First-principles data

r2SCAN+rVV10 gives the reaction Si-O + HCl → Si-Cl + H-O of one molecule with one Si-O bond in bond-switching model of amorphous SiO2 at normal density (at one 1.62 Å bond picked for a low transition state, with the attacked Si bonded to 4 O, and the leaving O to 2 Si at an angle of 122° to the bond, before the molecule comes) (remark: the glass is a bond-switching model) a net Bader charge of the silicon atom under attack of 3.26 e and a QTAIM charge of the leaving O atom of -1.61 e.
r2SCAN+rVV10 predicts that the reaction Si-C + CH3OH → Si-OCH3 + H-C of one molecule with one Si-C bond in H-containing amorphous SiOCN (11 at.% H, simulated as Si40O40N18C10H14) (at one 1.98 Å bond picked for a low transition state and for a low product, with the attacked Si bonded to 2 O, 1 N and 1 C, and the leaving C to 2 H and 2 Si at angles of 97°, 109° and 140° to the bond, with the molecule beside it, before it reacts) (remark: the glass is a bond-switching model) has a net Bader charge of the silicon atom under attack of 3.08 e, a QTAIM charge of the leaving C atom of -1.26 e, an AIM charge on the oxygen atom from the reactant molecule of -1.29 e and a net Bader charge on the transferring H of 0.66 e.
r2SCAN+rVV10 predicts that the reaction Si-O + HBr → Si-Br + H-O of one molecule with one Si-O bond in amorphous Si36O75H6 cell representing SiO2 with one OH per six silicon atoms (at one 1.63 Å bond picked for a low transition state, with the attacked Si bonded to 4 O, and the leaving O to 2 Si at an angle of 136° to the bond, at the transition state) (remark: the glass is a bond-switching model) has a net Bader charge of the silicon atom under attack of 3.20 e, a QTAIM charge of the leaving O atom of -1.55 e, an AIM charge on the bromine atom from the reactant molecule of -0.60 e and a net Bader charge on the transferring H of 0.59 e.
r2SCAN+rVV10 gives the reaction Si-H + CH3OH → Si-OCH3 + H2 of one molecule with one Si-H bond in a-SiC:H (42 at.% H, Si40C44H60) (at one 1.48 Å bond picked as typical, with the attacked Si bonded to 1 H, 1 C and 2 Si, and the leaving H to 1 Si, at the transition state) (remark: the glass is a bond-switching model) a net Bader charge of the silicon atom under attack of 1.17 e, a QTAIM charge of the leaving H atom of -0.49 e, an AIM charge on the oxygen atom from the reactant molecule of -1.24 e and a net Bader charge on the transferring H of 0.47 e.
r2SCAN+rVV10 predicts that the reaction Si-Si + HCl → Si-Cl + H-Si of one molecule with one Si-Si bond in amorphous SiOₓ with x = 1.75 (modelled as Si40O70) (at one 2.34 Å bond picked as typical, with the attacked Si bonded to 3 O and 1 Si, and the leaving Si to 3 O and 1 Si at angles of 102°, 115° and 120° to the bond, in the product) (remark: the glass is a bond-switching model) has a net Bader charge of the silicon atom under attack of 3.19 e, a QTAIM charge of the leaving Si atom of 3.12 e, an AIM charge on the chlorine atom from the reactant molecule of -0.75 e and a net Bader charge on the transferring H of -0.68 e.
r2SCAN+rVV10 predicts that the reaction Si-C + CH3OH → Si-OCH3 + H-C of one molecule with one Si-C bond in H-containing amorphous SiBCN (8 at.% H, simulated as Si28B24N54C8H10) (at one 1.9 Å bond picked as typical, with the attacked Si bonded to 2 N and 2 C, and the leaving C to 2 B and 2 Si at angles of 95°, 115° and 130° to the bond, in the product) (remark: the glass is a bond-switching model; other bonds change too; the attacked bond doesn't fully break) has a net Bader charge of the silicon atom under attack of 2.93 e, a QTAIM charge of the leaving C atom of -2.01 e, an AIM charge on the oxygen atom from the reactant molecule of -1.41 e and a net Bader charge on the transferring H of -0.04 e.
r2SCAN+rVV10 predicts that the reaction Si-H + H2S → Si-SH + H2 of one molecule with one Si-H bond in hydrogenated amorphous silicon, with 10% H (modelled as H12Si108) (at one 1.5 Å bond picked as typical, with the attacked Si bonded to 1 H and 3 Si, and the leaving H to 1 Si, with the molecule beside it, before it reacts) (remark: a learned potential made the glass; other bonds change too) has a net Bader charge of the silicon atom under attack of 0.65 e, a QTAIM charge of the leaving H atom of -0.62 e, an AIM charge on the sulfur atom from the reactant molecule of -0.06 e and a net Bader charge on the transferring H of 0.03 e.
r2SCAN+rVV10 predicts that the reaction Si-O + HCl → Si-Cl + H-O of one molecule with one Si-O bond in glassy Al2SiO5 (at one 1.61 Å bond picked as typical, with the attacked Si bonded to 4 O, and the leaving O to 2 Si at an angle of 144° to the bond, with the molecule beside it, before it reacts) (remark: a learned potential made the glass; other bonds change too) has a net Bader charge of the silicon atom under attack of 3.25 e, a QTAIM charge of the leaving O atom of -1.64 e, an AIM charge on the chlorine atom from the reactant molecule of -0.68 e and a net Bader charge on the transferring H of 0.57 e.